Computed values

Calculations on MgPb3S2Se2 in R-3m, #166 with PET-OMAD-S (machine-learned potential) yield a Hill-averaged shear modulus GH of 30.73 GPa, an E_Hill of 77.80 GPa, a C11 of 84.37 GPa, a C12 of 34.67 GPa, a C13 of 41.62 GPa and a C33 of 96.37 GPa.
With PET-MAD-S 1.6 (machine-learned potential), we obtain for Y2Zr4Pt5Rh in I4/mmm a Hill-averaged shear modulus GH of 25.84 GPa, an E_Hill of 72.38 GPa, a highest Γ-point phonon frequency of the simulation cell of 188.1 cm-1, a polycrystalline Poisson's ratio ν (Hill average) of 0.400, a longitudinal acoustic velocity (polycrystalline average) of 3.683 km s⁻¹ and a vt (polycrystal) of 1.502 km s⁻¹.
With MACE-MPA-0 (machine-learned potential), we obtain for ZrIr2In in P4/mmm a Hill-averaged shear modulus GH of 77.97 GPa, an E_Hill of 206.6 GPa, a C11 of 285.0 GPa, a C12 of 141.7 GPa, a C13 of 161.2 GPa and a C33 of 271.3 GPa.
Calculations on Sc2In2GaN5 in R-3m with MACE-MPA-0 (machine-learned potential) yield a Hill-averaged shear modulus GH of 91.78 GPa, an E_Hill of 235.1 GPa, a C11 of 332.6 GPa, a C12 of 129.8 GPa, a C13 of 84.87 GPa and a C33 of 346.9 GPa.
Calculations on Al4NP2As in R3m, #160 with DFT (LDA) yield a Hill-averaged shear modulus GH of 41.93 GPa, an E_Hill of 109.6 GPa, a C11 of 145.6 GPa, a C12 of 72.75 GPa, a C13 of 53.13 GPa and a C33 of 205.3 GPa.
Calculations on CsGaPH in P3m1, #156 with PET-MAD-S 1.6 (machine-learned potential) yield a Hill-averaged shear modulus GH of 22.50 GPa, an E_Hill of 56.64 GPa, a C11 of 83.70 GPa, a C12 of 19.16 GPa, a C13 of 28.17 GPa and a C33 of 44.71 GPa.
Calculations on CdHgZn2Te3Se in Cm with Stillinger-Weber (force field) yield a Hill-averaged shear modulus GH of 20.82 GPa, an E_Hill of 55.17 GPa, a highest Γ-point phonon frequency of the simulation cell of 289.8 cm-1, a mixing energy relative to CdHgZn2Se4 and CdHgZn2Te4 in the P-42m structure of 8.391 meV atom⁻¹, a polycrystalline Poisson's ratio ν (Hill average) of 0.325 and a longitudinal acoustic velocity (polycrystalline average) of 3.547 km s⁻¹.
With MACE-MPA-0 (machine-learned potential), we obtain for KRb3Sr4Bi4 in I4mm a Hill-averaged shear modulus GH of 6.09 GPa, an E_Hill of 15.69 GPa, a highest Γ-point phonon frequency of the simulation cell of 126.8 cm-1, a mixing energy relative to RbSrBi and KSrBi in the P4/nmm structure of 1.511 meV atom⁻¹, a polycrystalline Poisson's ratio ν (Hill average) of 0.288 and a longitudinal acoustic velocity (polycrystalline average) of 2.152 km s⁻¹.
With MACE-MPA-0 (machine-learned potential), we obtain for InGa5P3Bi3 in P3m1, #156 a Hill-averaged shear modulus GH of 13.43 GPa, an E_Hill of 36.40 GPa, a C11 of 54.42 GPa, a C12 of 30.42 GPa, a C13 of 33.11 GPa and a C33 of 84.29 GPa.
With DFT-PBEsol, we obtain for Mg6PtIn2 in P-62m a Hill-averaged shear modulus GH of 22.52 GPa, an E_Hill of 58.53 GPa, a C11 of 96.75 GPa, a C12 of 33.51 GPa, a C13 of 36.18 GPa and a C33 of 52.13 GPa.
Calculations on Ta2Nb2Co4Si3Ge in I-42m, #121 with DFT-PBEsol yield a Hill-averaged shear modulus GH of 115.0 GPa, an E_Hill of 292.0 GPa, a highest Γ-point phonon frequency of the simulation cell of 369.4 cm-1, a mixing energy relative to TaNbCo2Si2 and TaNbCo2Ge2 in the P-4m2 structure of -1.215 meV atom⁻¹, a polycrystalline Poisson's ratio ν (Hill average) of 0.269 and a longitudinal acoustic velocity (polycrystalline average) of 6.388 km s⁻¹.
With MACE-MPA-0 (machine-learned potential), we obtain for HfGeO4 in I41/amd, #141 a Hill-averaged shear modulus GH of 76.83 GPa, an E_Hill of 204.2 GPa, a C11 of 337.7 GPa, a C12 of 81.33 GPa, a C13 of 137.8 GPa and a C33 of 429.6 GPa.
Calculations on Cu2O3 in Fdd2 with PET-OMAD-S (machine-learned potential) yield a Hill-averaged shear modulus GH of 47.91 GPa, an E_Hill of 124.6 GPa, a polycrystalline Poisson's ratio ν (Hill average) of 0.300, a longitudinal acoustic velocity (polycrystalline average) of 5.303 km s⁻¹, a vt (polycrystal) of 2.832 km s⁻¹ and a Debye temperature ΘD from the average sound velocity of 441.1 K.
With MACE-MPA-0 (machine-learned potential), we obtain for YPtAs in P63mc, #186 a Hill-averaged shear modulus GH of 37.86 GPa, an E_Hill of 102.2 GPa, a C11 of 216.7 GPa, a C12 of 138.9 GPa, a C13 of 77.06 GPa and a C33 of 108.6 GPa.
With DFT-r2SCAN, we obtain for half-Heusler TiPdSn a Hill-averaged shear modulus GH of 53.20 GPa, an E_Hill of 140.6 GPa, a C11 of 185.7 GPa, a C12 of 104.3 GPa and a C44 of 63.66 GPa.
Calculations on Al4PAsSb2 in Cm with MACE-MPA-0 (machine-learned potential) yield a Hill-averaged shear modulus GH of 28.86 GPa, an E_Hill of 75.32 GPa, a highest Γ-point phonon frequency of the simulation cell of 394.4 cm-1, a polycrystalline Poisson's ratio ν (Hill average) of 0.305, a theoretical Vickers hardness (Hv, empirical model) of 4.357 GPa and a longitudinal acoustic velocity (polycrystalline average) of 5.257 km s⁻¹.